LAK on r2SCAN geometries predicts that an In atom (bonded to 5 O; 3.96 Å from the defect) at an O vacancy holding one H (charge +1; as H on metal; the missing O was bonded to 1 In and 2 Zn; nearest metals Zn at 1.5 Å, Zn at 1.6 Å, In at 2.5 Å, Ga at 2.9 Å and Zn at 3.4 Å) in amorphous InGaZnO4 of low density (5.53 g/cm³) (remark: such values missed their lab check, which had only other elements; a learned potential made the glass) has a quadrupole coupling C_Q of ¹¹⁵In of 198 MHz.

rev-vdW-DF2 gives MoOI2 adsorbed on Si-terminated t-MoSi2(112) (remark: some starts fell apart, so it may be short-lived) a shortest bond from adsorbate Mo to surface Si of 2.47 Å, a shortest bond from adsorbate Mo to surface Mo of 3.11 Å, a shortest bond from adsorbate I to surface Si of 2.67 Å, a shortest bond from adsorbate O to surface Si of 1.66 Å, a shortest bond from adsorbate O to surface Mo of 2.31 Å and a Mo-I bond length within the adsorbate of 2.85 Å.

r2SCAN on HSE06 geometries gives a complex of the iron interstitial and an indium substitutional in Si (silicon) (charge 0, spin 3/2, about C2v symmetry, nucleus: Fe with 9 Si at 2.42 to 2.81 Å and 1 In at 2.74 Å, part of the defect and with the most spin) a net spin on the atom (in its Voronoi cell) of 2.534 electrons.

r2SCAN gives a complex of phosphorus at the silicon position and boron at the silicon position in α-quartz silica [P3221] (charge 0, atom: P with 4 O at 1.46 to 1.58 Å, part of the defect) a Bader charge of P (ground state) of 3.76 e.

RPBE predicts that In at the Σ13 (320)[001] symmetric tilt grain boundary in fcc Cu (one solute atom per 0.69 nm²) (remark: only its sign in r2SCAN was checked against measurements) has a Rice-Wang change in the work of separation per solute atom (negative if embrittling) (solute at its most stable site on either fracture surface) of -0.30 eV.

rev-vdW-DF2//r2SCAN+rVV10 gives the reaction [C2H5O]* + HfCl4 → Cl* + [C2H5O]HfCl3* at a full inhibitor layer of ethanol (bound by EtOH → C2H5O* + ½ H2; 5.7 per nm²), less one molecule per cell, on bare Ru(0001) (1.57 nm² cell) (remark: not checked against measurements) a reaction energy (from the separated reactants to the adsorbed products) of -2.60 eV.

LAK with a full core hole on r2SCAN geometries gives an O atom (neighbours Zn at 1.98 Å (which has 4 O), Zn at 1.98 Å (4 O), Zn at 2.04 Å (5 O), In at 2.27 Å (6 O)) in amorphous In-Ga-Zn oxide (In:Ga:Zn = 1:1:4) (defect-free, quenched sample 4, 1 eV broadening, energy scale calibrated to ZnO's measured peak) (remark: not checked against measurements; a learned potential made the glass) a peak cross-section of the O K-edge absorption (1st of 3 peaks) of 1.03 Mb, a peak cross-section of the O K-edge absorption (2nd of 3 peaks) of 0.85 Mb and a peak cross-section of the O K-edge absorption (3rd of 3 peaks) of 0.53 Mb.

RPBE//rev-vdW-DF2 predicts that the reaction CCHCHCHCHCC* + O* → CCHCHCCHCC* + OH* on the Mo(110) surface (remark: not checked against measurements) has a reaction energy (each species adsorbed separately) of 0.85 eV.

optB88-vdW//r2SCAN+rVV10 predicts that the reaction O-H* + HfCp(NMe2)3 → O-Hf(C5H5)(NMe2)2* + HNMe2 (HfCp(NMe2)3 = (cyclopentadienyl)tris(dimethylamido)hafnium) at a full inhibitor layer of 3-hexyne (bound by hexyne + H* → C6H11*; 2.5 per nm²), less one molecule per cell, on amorphous HfO2 with 6.7 OH per nm² (1.19 nm² cell) (remark: not checked against measurements; includes a rearrangement of the surface; one patch of a glass that a learned potential made) has a reaction energy (from the separated reactants to the separated products) of -1.66 eV.

PBE0-D3(BJ)/SMD//B3LYP-D4 predicts that In–N bond cleavage in In(OH)F(H2O)-NHIn(OH)2(H2O) (a cluster model of InN) by HF2⁻ in aqueous solution (3 further explicit waters, etchant at 1 mol/L, an alternative to the lowest path found, a path on which the metal first binds the new group) (remark: this method missed its lab check; the metal has fewer neighbors than in many solids, so may react far more easily than its film; the metal may hold too few waters; ωB97M-V's barriers on metals are below measured ones; forms with a further bridge, which can be much lower, were left out) has a Gibbs energy barrier at 25 °C (largest rise from the reactants or any minimum reached first) of 71.6 kJ/mol.

r2SCAN+rVV10//rev-vdW-DF2 gives NH* on Co(0001) (remark: the same calculation in rev-vdW-DF2 missed its lab check) a formation energy (against NH3(g) and H2(g)) of -0.19 eV.

r2SCAN predicts that hexagonal Si3N4 (silicon nitride) [P63/m] (β-Si3N4-type structure, in shear on (01-10) along [2-1-10], other stresses relaxed) (remark: on a k-mesh that may miss the band edges; past the peak, where the crystal may have given way) has a calculated band gap (at 20.6% shear strain) of 3.46 eV.